compound  case  theory  remark  Cu 2p3/2 BE (vs. E_F, one-point calibration to experiment) [eV]  Cu 2p3/2 CLS relative to the substrate component [eV]
clean (111) surface of copper  surface Cu atom (bonded to 9 Cu, and to C of the adsorbate; 0.1 Å above the adsorbate-free surface's top heavy atom; one of 3 alike) beside reacted Fe(CO)5 (split into C4FeO4 (on Cu) and CO (on Cu)), coverage 1.14 × 10¹⁴ cm⁻²  RPBE ΔSCF on r²SCAN+rVV10 geometries  its lab check passed, but had no case like this; other products may be lower  933.01  0.20